Relaxed structures from a DFT study of Mo on Si's site at the Frank partial of interstitial type in Si (Fd-3m)

They can include metastable forms and reference structures, such as a clean host or a free molecule. Learned potentials proposed many of the starting structures, and made any amorphous part.

The defect in the dipole's cell (MoSi623, charge +1, net moment 1 μB), relaxed in r2SCAN:
624
Lattice="20.0514 -20.3168 -0.0005 20.2121 20.3168 -0.0013 0 0 15.3992" pbc="T T T"
Si 25.357 -12.397 0.019
Si 18.656 -9.755 0.021
Si 14.128 -9.158 0.011
Si 20.907 -9.006 0.038
Si 14.141 -6.766 0.047
Si 30.053 6.493 0.031
Si 25.575 6.779 0.042
Si 18.799 9.022 0.037
Si 25.588 9.174 0.005
Si 21.047 9.772 0.018
Si 14.332 12.399 0.016
Si 16.604 12.979 -0.002
Si 25.375 -10.053 0.053
Si 27.66 -9.528 0.094
Si 27.658 -7.145 0.103
Si 20.934 -6.652 0.075
Si 29.922 -6.574 0.106
Si 23.217 -5.964 0.091
Si 16.377 -5.894 0.068
Si 29.949 -4.179 0.119
Si 23.267 -3.584 0.127
Si 16.39 -3.514 0.116
Si 25.565 -2.877 0.144
Si 11.801 -2.811 0.122
Si 18.671 -2.735 0.123
Si 21.052 2.75 0.122
Si 27.963 2.824 0.147
Si 23.335 3.53 0.112
Si 16.458 3.603 0.135
Si 23.339 5.91 0.065
Si 16.499 5.978 0.095
Si 9.777 6.556 0.127
Si 18.778 6.67 0.075
Si 12.042 7.137 0.113
Si 12.039 9.519 0.092
Si 14.322 10.054 0.054
Si 18.724 -0.364 0.186
Si 21.006 0.379 0.182
Si 14.169 2.893 0.164
Si 9.756 4.158 0.175
Si 25.556 -0.446 0.251
Si 27.868 0.282 0.307
Si 14.177 0.472 0.277
Si 11.913 -0.296 0.428
Mo 30.365 1.524 1.367
Si 8.287 -1.339 1.474
Si 5.998 -1.138 1.601
Si 32.978 1.292 1.626
Si 33.57 -0.966 1.667
Si 5.932 1.123 1.658
Si 3.818 1.953 1.743
Si 37.752 1.977 1.739
Si 22.066 18.349 1.736
Si 19.696 -19.146 1.756
Si 17.56 -15.998 1.844
Si 6.382 -4.77 1.843
Si 8.499 -3.634 1.843
Si 35.704 -1.85 1.757
Si 22.12 16.007 1.837
Si 19.918 19.162 1.756
Si 24.114 -16.066 1.873
Si 19.754 -15.202 1.86
Si 26.441 -13.257 1.943
Si 13.118 -13.131 1.891
Si 19.757 -12.869 1.902
Si 15.3 -12.197 1.901
Si 21.994 -12.14 1.921
Si 15.293 -9.847 1.934
Si 10.817 -9.57 1.9
Si 10.86 -7.189 1.893
Si 33.313 -4.734 1.89
Si 35.582 -4.178 1.866
Si 31.442 3.653 1.939
Si 6.359 4.734 1.899
Si 33.444 4.883 1.863
Si 28.851 7.195 1.908
Si 22.198 9.031 1.945
Si 28.901 9.585 1.895
Si 24.427 9.886 1.925
Si 17.7 12.16 1.917
Si 24.431 12.244 1.888
Si 19.934 12.889 1.898
Si 26.615 13.219 1.869
Si 13.247 13.256 1.941
Si 19.923 15.221 1.855
Si 28.741 -10.446 2.023
Si 22.022 -9.801 1.96
Si 24.3 -9.172 1.98
Si 17.52 -9.002 1.95
Si 30.999 -7.5 2.022
Si 24.332 -6.802 2.011
Si 17.532 -6.644 1.989
Si 26.619 -6.179 2.03
Si 12.983 -6.027 1.975
Si 19.795 -5.874 2.004
Si 12.971 -3.591 2.037
Si 19.828 -3.511 2.042
Si 15.234 -2.734 2.048
Si 24.492 2.75 2.044
Si 19.895 3.53 2.042
Si 26.755 3.608 2.04
Si 19.922 5.894 2.003
Si 26.728 6.044 1.973
Si 13.11 6.203 2.042
Si 22.185 6.669 1.985
Si 15.39 6.824 2.017
Si 8.694 7.49 2.037
Si 15.411 9.188 1.98
Si 17.684 9.822 1.958
Si 10.956 10.437 2.02
Si 26.682 -3.755 2.058
Si 28.986 -3.112 2.068
Si 22.12 -2.783 2.055
Si 22.159 -0.409 2.109
Si 17.58 0.423 2.118
Si 17.604 2.798 2.062
Si 10.792 3.153 2.135
Si 13.072 3.796 2.079
Si 15.31 -0.339 2.174
Si 24.438 0.355 2.162
Si 28.98 -0.618 2.277
Si 10.87 0.716 2.429
Si 8.813 -0.068 3.337
Si 31.034 0.302 3.348
Si 34.457 1.927 3.432
Si 5.019 -1.929 3.548
Si 32.479 -1.574 3.625
Si 36.658 1.193 3.61
Si 7.134 1.593 3.579
Si 20.723 -18.343 3.681
Si 2.861 -1.16 3.651
Si 36.797 -1.117 3.657
Si 2.812 1.153 3.666
Si 18.886 18.367 3.674
Si 20.828 -16.002 3.78
Si 23.046 -15.265 3.8
Si 16.488 -15.227 3.785
Si 23.079 -12.95 3.842
Si 16.441 -12.903 3.822
Si 18.652 -12.095 3.833
Si 11.962 -10.213 3.83
Si 9.709 -6.538 3.808
Si 5.176 -4.219 3.758
Si 9.725 -4.146 3.791
Si 32.248 -3.876 3.821
Si 7.441 3.876 3.821
Si 30.02 4.147 3.788
Si 34.544 4.213 3.792
Si 30.013 6.558 3.813
Si 32.136 7.74 3.816
Si 27.748 10.242 3.821
Si 21.048 12.113 3.825
Si 27.789 12.61 3.798
Si 23.262 12.919 3.809
Si 16.606 12.977 3.83
Si 23.219 15.241 3.767
Si 16.621 15.298 3.779
Si 18.841 16.022 3.772
Si 25.359 -12.394 3.868
Si 25.378 -10.049 3.903
Si 18.659 -9.753 3.872
Si 27.662 -9.521 3.943
Si 14.127 -9.152 3.861
Si 20.909 -9.005 3.888
Si 14.141 -6.762 3.897
Si 20.936 -6.653 3.924
Si 23.218 -5.965 3.939
Si 16.378 -5.892 3.917
Si 23.337 5.913 3.914
Si 16.499 5.978 3.945
Si 18.778 6.67 3.924
Si 25.571 6.786 3.895
Si 18.799 9.022 3.885
Si 25.586 9.179 3.854
Si 12.039 9.52 3.942
Si 21.048 9.772 3.866
Si 14.323 10.053 3.903
Si 14.334 12.397 3.864
Si 27.66 -7.135 3.954
Si 29.922 -6.555 3.956
Si 29.941 -4.151 3.99
Si 23.268 -3.589 3.973
Si 16.391 -3.513 3.965
Si 25.563 -2.888 3.993
Si 11.8 -2.811 3.972
Si 18.673 -2.734 3.971
Si 18.727 -0.364 4.032
Si 21.009 0.38 4.025
Si 21.051 2.752 3.97
Si 27.943 2.826 3.958
Si 14.169 2.892 4.013
Si 23.331 3.533 3.961
Si 16.457 3.603 3.984
Si 9.756 4.158 4.025
Si 9.777 6.555 3.977
Si 12.042 7.137 3.963
Si 25.603 -0.472 4.09
Si 14.175 0.472 4.126
Si 27.898 0.312 4.202
Si 11.911 -0.295 4.278
Si 8.285 -1.338 5.325
Si 31.435 1.418 5.424
Si 5.996 -1.14 5.451
Si 33.721 -1.088 5.527
Si 5.928 1.122 5.509
Si 33.716 1.179 5.466
Si 19.674 -19.143 5.585
Si 35.826 -1.939 5.588
Si 3.816 1.953 5.592
Si 37.724 1.983 5.553
Si 22.059 18.351 5.581
Si 19.906 19.162 5.596
Si 24.113 -16.066 5.722
Si 17.569 -15.995 5.702
Si 19.762 -15.204 5.714
Si 13.099 -13.181 5.734
Si 15.28 -12.213 5.748
Si 10.859 -7.185 5.744
Si 6.383 -4.77 5.692
Si 33.336 -4.733 5.746
Si 35.625 -4.24 5.719
Si 8.5 -3.633 5.693
Si 31.223 3.702 5.729
Si 6.359 4.735 5.749
Si 33.336 4.816 5.705
Si 28.9 9.59 5.743
Si 24.432 12.245 5.738
Si 19.936 12.887 5.745
Si 26.615 13.22 5.719
Si 19.924 15.219 5.699
Si 22.119 16.008 5.685
Si 26.441 -13.256 5.792
Si 19.759 -12.872 5.754
Si 21.993 -12.145 5.771
Si 15.285 -9.859 5.782
Si 22.016 -9.809 5.81
Si 10.814 -9.563 5.753
Si 24.292 -9.183 5.83
Si 17.514 -9.008 5.799
Si 17.53 -6.647 5.838
Si 12.982 -6.024 5.825
Si 26.733 6.046 5.82
Si 22.185 6.67 5.835
Si 28.855 7.205 5.75
Si 22.198 9.032 5.795
Si 15.412 9.187 5.83
Si 17.685 9.825 5.804
Si 24.427 9.887 5.776
Si 17.7 12.164 5.759
Si 13.253 13.256 5.787
Si 28.742 -10.444 5.872
Si 31.002 -7.493 5.87
Si 24.315 -6.819 5.862
Si 26.595 -6.205 5.884
Si 19.794 -5.876 5.852
Si 26.636 -3.797 5.915
Si 12.97 -3.589 5.887
Si 19.828 -3.512 5.889
Si 22.12 -2.784 5.9
Si 15.233 -2.733 5.897
Si 22.164 -0.408 5.946
Si 24.493 2.749 5.886
Si 17.604 2.798 5.911
Si 19.894 3.53 5.891
Si 26.754 3.611 5.875
Si 13.073 3.795 5.929
Si 19.922 5.894 5.852
Si 13.11 6.202 5.891
Si 15.392 6.823 5.867
Si 8.694 7.492 5.886
Si 10.956 10.442 5.868
Si 28.913 -3.154 5.955
Si 15.31 -0.339 6.022
Si 17.581 0.423 5.964
Si 24.444 0.352 5.986
Si 10.791 3.152 5.985
Si 28.845 -0.715 6.239
Si 10.866 0.714 6.28
Si 8.806 -0.067 7.19
Si 30.867 0.065 7.202
Si 5.015 -1.933 7.397
Si 32.542 -1.586 7.449
Si 7.123 1.592 7.433
Si 34.659 1.958 7.429
Si 20.703 -18.346 7.524
Si 2.857 -1.162 7.497
Si 36.823 -1.138 7.518
Si 2.798 1.152 7.511
Si 36.802 1.176 7.514
Si 18.909 18.355 7.532
Si 20.83 -16.006 7.632
Si 16.477 -15.216 7.627
Si 5.177 -4.223 7.61
Si 9.724 -4.145 7.643
Si 34.523 4.247 7.623
Si 27.788 12.611 7.649
Si 23.219 15.239 7.616
Si 16.642 15.273 7.646
Si 18.856 16.013 7.625
Si 23.047 -15.269 7.652
Si 23.078 -12.955 7.693
Si 16.44 -12.896 7.669
Si 25.357 -12.398 7.718
Si 18.652 -12.093 7.682
Si 11.962 -10.22 7.677
Si 18.656 -9.753 7.721
Si 14.124 -9.155 7.71
Si 20.905 -9.008 7.738
Si 14.14 -6.764 7.746
Si 9.708 -6.535 7.66
Si 32.252 -3.875 7.663
Si 7.439 3.875 7.671
Si 29.964 4.191 7.652
Si 29.996 6.574 7.675
Si 25.573 6.786 7.742
Si 32.13 7.734 7.659
Si 18.801 9.023 7.734
Si 25.586 9.178 7.705
Si 21.051 9.771 7.717
Si 27.747 10.244 7.672
Si 21.05 12.112 7.675
Si 14.337 12.395 7.713
Si 23.264 12.917 7.661
Si 16.614 12.959 7.687
Si 25.375 -10.054 7.753
Si 27.659 -9.527 7.794
Si 27.657 -7.145 7.805
Si 20.929 -6.657 7.774
Si 29.921 -6.566 7.81
Si 23.208 -5.971 7.79
Si 16.376 -5.893 7.766
Si 29.942 -4.17 7.844
Si 23.252 -3.595 7.825
Si 16.39 -3.514 7.814
Si 25.538 -2.89 7.846
Si 11.8 -2.811 7.823
Si 18.671 -2.736 7.819
Si 21.051 2.752 7.818
Si 27.909 2.827 7.812
Si 23.331 3.53 7.806
Si 16.46 3.602 7.835
Si 23.339 5.911 7.762
Si 16.501 5.978 7.795
Si 9.775 6.554 7.826
Si 18.78 6.671 7.774
Si 12.041 7.135 7.811
Si 12.039 9.518 7.789
Si 14.323 10.051 7.752
Si 18.727 -0.364 7.877
Si 21.008 0.379 7.867
Si 14.171 2.892 7.863
Si 9.754 4.157 7.874
Si 25.533 -0.467 7.954
Si 14.177 0.472 7.976
Si 11.912 -0.296 8.127
Si 27.789 0.304 8.079
Si 8.276 -1.34 9.176
Si 31.373 1.355 9.171
Si 5.987 -1.14 9.303
Si 33.658 1.154 9.316
Si 35.836 -1.945 9.448
Si 33.73 -1.108 9.38
Si 5.91 1.122 9.362
Si 3.79 1.949 9.449
Si 22.069 18.348 9.436
Si 19.72 -19.147 9.467
Si 17.563 -15.991 9.545
Si 6.383 -4.777 9.548
Si 8.497 -3.635 9.545
Si 37.788 1.984 9.458
Si 31.202 3.652 9.533
Si 33.313 4.794 9.549
Si 22.126 16.006 9.537
Si 19.921 19.158 9.456
Si 24.111 -16.071 9.574
Si 19.758 -15.204 9.561
Si 26.438 -13.26 9.642
Si 13.089 -13.197 9.577
Si 19.756 -12.872 9.603
Si 15.271 -12.222 9.596
Si 21.99 -12.147 9.621
Si 15.279 -9.866 9.631
Si 10.814 -9.567 9.601
Si 17.508 -9.014 9.649
Si 10.859 -7.189 9.594
Si 33.331 -4.739 9.589
Si 35.623 -4.246 9.566
Si 6.357 4.731 9.599
Si 28.842 7.22 9.607
Si 22.201 9.031 9.647
Si 28.894 9.595 9.601
Si 24.432 9.883 9.631
Si 17.705 12.153 9.616
Si 24.433 12.242 9.593
Si 19.938 12.883 9.597
Si 26.62 13.209 9.578
Si 13.252 13.252 9.636
Si 19.933 15.215 9.555
Si 28.74 -10.45 9.722
Si 22.013 -9.812 9.659
Si 24.288 -9.188 9.68
Si 31.003 -7.508 9.718
Si 24.309 -6.825 9.711
Si 17.524 -6.653 9.688
Si 26.588 -6.213 9.731
Si 12.982 -6.026 9.675
Si 19.786 -5.881 9.702
Si 12.971 -3.591 9.737
Si 19.819 -3.517 9.74
Si 15.235 -2.734 9.747
Si 24.479 2.745 9.741
Si 19.9 3.531 9.744
Si 26.738 3.605 9.728
Si 19.926 5.896 9.704
Si 26.729 6.044 9.672
Si 13.11 6.202 9.74
Si 22.191 6.668 9.688
Si 15.391 6.822 9.716
Si 8.692 7.487 9.736
Si 15.413 9.185 9.678
Si 17.687 9.818 9.657
Si 10.956 10.431 9.717
Si 26.624 -3.807 9.759
Si 28.902 -3.171 9.797
Si 22.106 -2.789 9.752
Si 22.13 -0.412 9.805
Si 24.393 0.349 9.847
Si 17.585 0.423 9.814
Si 17.608 2.799 9.762
Si 10.791 3.151 9.834
Si 13.072 3.796 9.778
Si 15.313 -0.339 9.871
Si 28.817 -0.734 10.061
Si 10.869 0.714 10.128
Si 8.809 -0.066 11.034
Si 30.843 0.063 11.011
Si 5.01 -1.929 11.253
Si 32.521 -1.591 11.289
Si 7.127 1.593 11.274
Si 34.603 1.941 11.281
Si 20.697 -18.348 11.418
Si 2.85 -1.161 11.36
Si 36.828 -1.141 11.373
Si 2.793 1.152 11.386
Si 36.76 1.172 11.369
Si 18.913 18.356 11.388
Si 20.825 -16.006 11.482
Si 23.043 -15.27 11.501
Si 16.471 -15.223 11.473
Si 23.075 -12.956 11.543
Si 16.434 -12.902 11.515
Si 18.646 -12.098 11.531
Si 11.963 -10.226 11.525
Si 9.71 -6.541 11.511
Si 5.174 -4.219 11.461
Si 9.725 -4.149 11.493
Si 32.247 -3.882 11.507
Si 7.44 3.875 11.52
Si 29.975 4.162 11.472
Si 34.516 4.235 11.461
Si 30.006 6.551 11.51
Si 32.131 7.727 11.504
Si 27.759 10.222 11.544
Si 21.048 12.112 11.529
Si 27.795 12.597 11.514
Si 23.261 12.919 11.512
Si 16.614 12.957 11.538
Si 23.217 15.241 11.472
Si 16.642 15.271 11.493
Si 18.855 16.013 11.474
Si 25.355 -12.401 11.568
Si 25.371 -10.058 11.602
Si 18.653 -9.757 11.57
Si 27.656 -9.532 11.642
Si 14.123 -9.158 11.559
Si 20.901 -9.012 11.587
Si 14.14 -6.766 11.596
Si 20.925 -6.661 11.623
Si 23.203 -5.977 11.639
Si 16.376 -5.895 11.617
Si 27.919 2.801 11.647
Si 23.344 5.911 11.62
Si 16.5 5.978 11.645
Si 18.779 6.671 11.626
Si 25.583 6.775 11.603
Si 18.799 9.024 11.589
Si 25.592 9.17 11.563
Si 12.04 9.515 11.64
Si 21.049 9.771 11.568
Si 14.324 10.048 11.6
Si 14.338 12.39 11.56
Si 27.653 -7.152 11.652
Si 29.919 -6.582 11.653
Si 29.938 -4.193 11.678
Si 23.244 -3.601 11.673
Si 16.39 -3.515 11.666
Si 25.528 -2.901 11.692
Si 11.801 -2.812 11.672
Si 18.67 -2.736 11.672
Si 18.722 -0.364 11.735
Si 21 0.379 11.729
Si 21.055 2.752 11.675
Si 14.17 2.893 11.713
Si 23.339 3.532 11.666
Si 16.459 3.602 11.684
Si 9.755 4.156 11.724
Si 9.776 6.553 11.677
Si 12.041 7.134 11.662
Si 25.513 -0.478 11.791
Si 14.179 0.472 11.825
Si 27.766 0.274 11.902
Si 11.914 -0.296 11.976
Si 8.285 -1.338 13.023
Si 31.313 1.315 13.01
Si 5.996 -1.139 13.151
Si 33.714 -1.11 13.22
Si 5.932 1.123 13.21
Si 33.605 1.155 13.19
Si 19.649 -19.144 13.341
Si 35.822 -1.941 13.294
Si 3.82 1.952 13.297
Si 37.688 1.976 13.346
Si 31.218 3.623 13.349
Si 22.052 18.353 13.297
Si 19.897 19.162 13.322
Si 24.112 -16.066 13.423
Si 17.555 -15.998 13.392
Si 19.752 -15.209 13.41
Si 13.089 -13.203 13.423
Si 15.27 -12.225 13.444
Si 10.861 -7.194 13.445
Si 6.382 -4.769 13.394
Si 33.335 -4.747 13.427
Si 35.622 -4.243 13.411
Si 8.5 -3.633 13.393
Si 6.358 4.734 13.449
Si 33.319 4.789 13.392
Si 24.431 12.244 13.44
Si 19.934 12.887 13.45
Si 26.614 13.22 13.423
Si 19.922 15.219 13.41
Si 22.117 16.01 13.39
Si 26.44 -13.257 13.493
Si 19.75 -12.877 13.452
Si 21.985 -12.151 13.471
Si 15.28 -9.867 13.48
Si 22.009 -9.816 13.509
Si 10.818 -9.576 13.452
Si 24.283 -9.194 13.53
Si 17.509 -9.014 13.499
Si 17.526 -6.652 13.538
Si 12.983 -6.029 13.525
Si 26.749 6.023 13.535
Si 22.186 6.668 13.537
Si 28.89 7.142 13.484
Si 22.198 9.031 13.497
Si 15.411 9.188 13.531
Si 28.917 9.549 13.474
Si 17.683 9.826 13.511
Si 24.427 9.885 13.478
Si 17.698 12.165 13.474
Si 13.253 13.246 13.481
Si 28.741 -10.448 13.572
Si 31.003 -7.506 13.568
Si 24.303 -6.833 13.56
Si 26.58 -6.225 13.581
Si 19.79 -5.879 13.553
Si 26.613 -3.825 13.602
Si 12.97 -3.592 13.587
Si 19.824 -3.516 13.593
Si 28.885 -3.214 13.619
Si 22.115 -2.787 13.605
Si 15.233 -2.734 13.598
Si 24.501 2.744 13.6
Si 17.604 2.798 13.612
Si 19.895 3.53 13.594
Si 26.78 3.583 13.576
Si 13.073 3.796 13.628
Si 19.922 5.894 13.554
Si 13.11 6.203 13.591
Si 15.391 6.824 13.567
Si 8.693 7.489 13.586
Si 10.957 10.433 13.568
Si 22.142 -0.412 13.662
Si 15.31 -0.339 13.724
Si 17.58 0.422 13.668
Si 24.413 0.352 13.7
Si 10.792 3.152 13.684
Si 28.829 -0.796 13.824
Si 10.872 0.714 13.978
Si 8.815 -0.069 14.885
Si 30.793 -0.01 14.868
Si 5.019 -1.929 15.098
Si 32.496 -1.613 15.117
Si 7.137 1.594 15.128
Si 20.72 -18.344 15.24
Si 2.863 -1.16 15.203
Si 36.778 -1.129 15.238
Si 2.811 1.153 15.219
Si 34.405 1.912 15.235
Si 20.826 -16.003 15.331
Si 16.474 -15.231 15.321
Si 5.175 -4.218 15.309
Si 9.726 -4.147 15.341
Si 32.256 -3.897 15.344
Si 36.62 1.178 15.267
Si 34.519 4.218 15.301
Si 27.79 12.608 15.349
Si 23.218 15.242 15.318
Si 18.84 16.021 15.329
Si 18.874 18.366 15.253
Si 23.044 -15.266 15.351
Si 23.077 -12.952 15.392
Si 16.431 -12.906 15.365
Si 18.646 -12.098 15.381
Si 11.965 -10.225 15.378
Si 9.709 -6.539 15.357
Si 7.442 3.877 15.37
Si 30.092 4.031 15.369
Si 32.147 7.723 15.361
Si 27.749 10.238 15.373
Si 21.047 12.113 15.377
Si 23.261 12.919 15.36
Si 16.62 15.3 15.359
